[DFT (LDA)] gallium(II) sulfide [R-3m, no. 166], iridium incorporated on the gallium sublattice (IrGa), 1 of 14 replaced: net spin moment of the cell = 2 μB, largest spin moment on one atom = 0.863 μB
[LAK] SrMgGe [Pnma], P substituting for Ge, 1 in 8: net spin moment of the cell = 0.921 μB, largest spin moment on one atom = 0.029 μB
[DFT-r2SCAN] GaAl6P7 [R3, no. 146], titanium incorporated on the aluminum sublattice (TiAl) (site 2 of 2), 1 of 12 replaced: net spin moment of the cell = 1 μB, largest spin moment on one atom = 0.806 μB
[rVV10] VO3 [C2/m, no. 12], nitrogen incorporated on the oxygen sublattice (N_O) (site 4 of 6), 1 of 24 replaced (remark: doubtful): net spin moment of the cell = 3 μB
[DFT-PBEsol] magnesium hexafluorotitanate [R-3, no. 148], bismuth incorporated on the magnesium sublattice (BiMg), 1 of 4 replaced: net spin moment of the cell = 1 μB, largest spin moment on one atom = 0.250 μB
[HLE17] V2CdBr6, neutral bromine vacancy (Vac_Br) (next to 1 Cd and 2 V) in a sheet, 27 atoms per supercell (remark: not the ground state; doubtful: the moment doesn't fit the electron count, so bands are partly filled on this k-mesh): net spin moment of the cell = 18.22 μB, largest spin moment on one atom = 2.860 μB
[optB88-vdW+SOC] Ca2BeN2 [I4/mmm, no. 139], oxygen incorporated on the nitrogen sublattice (ON), 1 of 10 replaced (remark: doubtful): net spin moment of the cell = 0.345 μB, largest spin moment on one atom = 0.007 μB
[DFT-PBEsol] InFeB2O6 [R-3, no. 148], magnesium incorporated on the indium sublattice (MgIn), 1 of 7 replaced (remark: not the ground state): net spin moment of the cell = 34 μB, largest spin moment on one atom = 3.933 μB
[optB88-vdW] LiSr4B3N6 [Im-3m, no. 229], neutral strontium vacancy (VSr), 28 atoms per supercell (remark: doubtful: the moment doesn't fit the electron count, so bands are partly filled on this k-mesh): net spin moment of the cell = 1.332 μB, largest spin moment on one atom = 0.088 μB
[r2SCAN+D3(BJ)] CuSO3 [C2/m], N substituting for O (2-fold site), 1 in 18: net spin moment of the cell = 1 μB, largest spin moment on one atom = 0.620 μB
[TASK] La3SeO3 [R-3, no. 148], nitrogen incorporated on the oxygen sublattice (NO), doped with 16.7% nitrogen: net spin moment of the cell = 1 μB, largest spin moment on one atom = 0.034 μB
[DFT-HSE06] Al6BAs7 [R3m], neutral As vacancy (site 4 of 7), 56-atom cell (remark: doubtful): net spin moment of the cell = 0.500 μB, largest spin moment on one atom = 0.053 μB